First-principles data

| Crystal | System | Functional | Remark | ¹⁷O C_Q [MHz] |
|---|---|---|---|---|
| amorphous InGaZnO4 (cooled at 270 K/ps) | O atom (bonded to 1 In, 1 Ga and 2 Zn at 1.92 to 2.26 Å), defect-free, quenched sample 3 | HSE06 on r²SCAN geometries | such values missed their lab check; a learned potential made the glass | -1.07 |